Calculated properties

TiN(111) with the next layer's N sites all occupied by O, H on one in three O, and the product of MoOF₄ reacting at O-H* to give O-MoOF₃* and HF, reaction MoOF3* + H2 → MoHF3(OH)*, supercell area 0.93 nm², p_gas = 10 Pa by transition-state theory on optB88-vdW//r²SCAN+rVV10 (remark: not checked against measurements; the product can fall back, so it assumes a further step that takes 1 s; with estimated vibrations) => log10 of the net rate per site in s⁻¹ at 150 °C, ignoring competing reactions -22.0, log10 of the net rate per site in s⁻¹ at 250 °C, ignoring competing reactions -20.0, log10 of the net rate per site in s⁻¹ at 350 °C, ignoring competing reactions -18.6, log10 of the net rate per site in s⁻¹ at 450 °C, ignoring competing reactions -17.7
adsorbate-free amorphous HfO₂, methoxo(methyl)bis(methylcyclopentadienyl)hafnium adsorbed, in-plane cell area 1.19 nm² by rev-vdW-DF2//r²SCAN+rVV10 (remark: this method missed its lab check on desorption; crowded by its periodic images; one patch of a glass that a learned potential made; the adsorbed molecule has a nearly broken bond) => molecular E_ads, negative for exothermic adsorption -2.34 eV
bare Ru(0001) slab, reaction SiH(NMe2)3 → Si(NMe2)3* + H* (SiH(NMe2)3 = tris(dimethylamino)silane) at a full inhibitor layer of butanethiol (bound by BuSH → C4H9S* + ½ H2; 5.7 per nm²), supercell area 1.57 nm², p_gas = 10 Pa by transition-state theory on optB88-vdW//r²SCAN+rVV10 (remark: not checked against measurements; from a constrained structure, not a true saddle; the final products' energy is unknown; the inhibitors move aside, over an unknown barrier; with estimated vibrations) => log10 of the net rate per site in s⁻¹ at 150 °C, ignoring competing reactions -68.1, log10 of the net rate per site in s⁻¹ at 250 °C, ignoring competing reactions -55.9, log10 of the net rate per site in s⁻¹ at 350 °C, ignoring competing reactions -47.5
bare W(110) slab, reaction Si(OH)(OtBu)3 → Si(OH)(OtBu)2* + OtBu* (Si(OH)(OtBu)3 = tris(tert-butoxy)(hydroxy)silane) at a full inhibitor layer of butanethiol (bound by BuSH → C4H9S* + ½ H2; 6.1 per nm²), in-plane cell area 1.48 nm² by rev-vdW-DF2//r²SCAN+rVV10 (remark: not checked against measurements; a surface atom is drawn up, over an unknown barrier; from a constrained structure, not a true saddle) => ΔETS (vs. separated reactants) 12.67 eV, activation barrier from the adsorbed state 13.22 eV, shift of the transition-state energy by the inhibitor, inhibited less uninhibited surface, each at its best site 14.16 eV
a-SiO₂ with 4.1 F/nm², reaction MoOCl4 → MoOCl4* (with its Mo=O added across a bond of the surface's Si, which opens), supercell area 1.45 nm², p_gas = 10 Pa by transition-state theory on HSE06-D3(BJ)//r²SCAN+rVV10 (remark: r2SCAN+rVV10 missed its lab check on sticking probabilities; a higher saddle may lie on the way; one patch of a glass that a learned potential made; the product can fall back, so it assumes a further step that takes 1 s; the slab has a lower form; with estimated vibrations) => log10 of the net rate per site in s⁻¹ at 150 °C, ignoring competing reactions -15.1, log10 of the net rate per site in s⁻¹ at 250 °C, ignoring competing reactions -14.9, log10 of the net rate per site in s⁻¹ at 350 °C, ignoring competing reactions -14.7, log10 of the net rate per site in s⁻¹ at 450 °C, ignoring competing reactions -14.6